First-principles data

| compound | system | theory | remark | Arrhenius activation energy E_a,des for desorption of the intact molecule, T = 250 °C [eV] | lg(A/s⁻¹) for desorption of the undissociated molecule, T = 250 °C | log10 k_des (k_des in s⁻¹) for desorption of the intact molecule at 150 °C | log10 k_des (k_des in s⁻¹) for desorption of the intact molecule at 250 °C | log10 k_des (k_des in s⁻¹) for desorption of the intact molecule at 350 °C |
|---|---|---|---|---|---|---|---|---|
| non-crystalline HfO₂ with 6.7 surface OH groups per square nanometer | tetrakis(dimethylamido)hafnium adsorbed on a full inhibitor layer of (3-aminopropyl)triethoxysilane (bound by APTES + H* → SiC7H18NO2* + C2H6O; 1.7 per nm²), less one molecule per cell,, in-plane cell area 1.19 nm² | transition-state theory on r2SCAN+rVV10 | not checked against measurements; one patch of a glass that a learned potential made; the reference layer relaxed to a lower form; with estimated vibrations | 1.43 | 22.3 | 5.2 | 8.5 | 10.7 |